Computed values

Within r²SCAN, the 99Ru Mössbauer resonance in RuRhAl2 (P4/mmm, #123) is found to have an isomeric shift of ruthenium referred to Ru metal of -0.45 mm/s, a quadrupole coupling eQV_zz at the Ru site of -0.45 mm/s, a Ru-site Vzz of -5.85 ×10²¹ V/m² and a ruthenium electric field gradient (EFG) asymmetry parameter of 0.00.
Within r²SCAN, the 99Ru Mössbauer resonance in Zr3RuIr2 (Cmmm, #65) is found to have an isomeric shift of ruthenium referred to Ru metal of -0.09 mm/s, a quadrupole coupling eQV_zz at the Ru site of 0.04 mm/s, a Ru-site Vzz of 0.52 ×10²¹ V/m² and a ruthenium electric field gradient (EFG) asymmetry parameter of 0.63.
The 99Ru Mössbauer resonance in Ta3NbRu (C2/m, #12) was studied in r²SCAN, where its isomeric shift of ruthenium referred to Ru metal equals 0.00 mm/s, its quadrupole coupling eQV_zz at the Ru site equals -0.33 mm/s, its Ru-site Vzz equals -4.25 ×10²¹ V/m² and its ruthenium electric field gradient (EFG) asymmetry parameter equals 0.01.
Within r²SCAN, the 99Ru Mössbauer resonance in ScFeRu (Imma, #74) is found to have an isomeric shift of ruthenium referred to Ru metal of 0.19 mm/s, a quadrupole coupling eQV_zz at the Ru site of -0.42 mm/s, a Ru-site Vzz of -5.45 ×10²¹ V/m² and a ruthenium electric field gradient (EFG) asymmetry parameter of 0.27.
Within r²SCAN, the 99Ru Mössbauer resonance in VMnRuGa (P4mm, #99) is found to have an isomeric shift of ruthenium referred to Ru metal of -0.28 mm/s, a quadrupole coupling eQV_zz at the Ru site of -0.52 mm/s, a Ru-site Vzz of -6.77 ×10²¹ V/m² and a ruthenium electric field gradient (EFG) asymmetry parameter of 0.00.
The 99Ru Mössbauer resonance in Sc6RuBi2 (P-62m, #189) was studied in r²SCAN, where its isomeric shift of ruthenium referred to Ru metal equals 0.31 mm/s, its quadrupole coupling eQV_zz at the Ru site equals 0.71 mm/s, its Ru-site Vzz equals 9.11 ×10²¹ V/m² and its ruthenium electric field gradient (EFG) asymmetry parameter equals 0.00.
Within r²SCAN, the 99Ru Mössbauer resonance in Zr6RuO (P-1, #2) is found to have an isomeric shift of ruthenium referred to Ru metal of 0.10 mm/s, a quadrupole coupling eQV_zz at the Ru site of 0.86 mm/s, a Ru-site Vzz of 11.1 ×10²¹ V/m² and a ruthenium electric field gradient (EFG) asymmetry parameter of 0.20.
The 99Ru Mössbauer resonance in Hf2Nb2Ru (I4/mmm, #139) was studied in r²SCAN, where its isomeric shift of ruthenium referred to Ru metal equals -0.10 mm/s, its quadrupole coupling eQV_zz at the Ru site equals -0.36 mm/s, its Ru-site Vzz equals -4.71 ×10²¹ V/m² and its ruthenium electric field gradient (EFG) asymmetry parameter equals 0.00.
The 99Ru Mössbauer resonance in BiAlRuO6 (P42nm, #102) was studied in r²SCAN, where its isomeric shift of ruthenium referred to Ru metal equals -0.14 mm/s, its quadrupole coupling eQV_zz at the Ru site equals 1.07 mm/s, its Ru-site Vzz equals 13.8 ×10²¹ V/m² and its ruthenium electric field gradient (EFG) asymmetry parameter equals 0.07.
Within r²SCAN, the 99Ru Mössbauer resonance in Zr3Ru2Zn (P4/mmm, #123) is found to have an isomeric shift of ruthenium referred to Ru metal of 0.00 mm/s, a quadrupole coupling eQV_zz at the Ru site of -0.07 mm/s, a Ru-site Vzz of -0.93 ×10²¹ V/m² and a ruthenium electric field gradient (EFG) asymmetry parameter of 0.00.
Within r²SCAN, the 99Ru Mössbauer resonance in MgRu4Si3 (P4/mmm, #123) is found to have an isomeric shift of ruthenium referred to Ru metal of -0.45 mm/s, a quadrupole coupling eQV_zz at the Ru site of -0.11 mm/s, a Ru-site Vzz of -1.43 ×10²¹ V/m² and a ruthenium electric field gradient (EFG) asymmetry parameter of 0.10.
The 99Ru Mössbauer resonance in Ru2Sb2O7 (Fd-3m, #227) was studied in r²SCAN, where its isomeric shift of ruthenium referred to Ru metal equals -0.38 mm/s, its quadrupole coupling eQV_zz at the Ru site equals -0.20 mm/s, its Ru-site Vzz equals -2.53 ×10²¹ V/m² and its ruthenium electric field gradient (EFG) asymmetry parameter equals 0.00.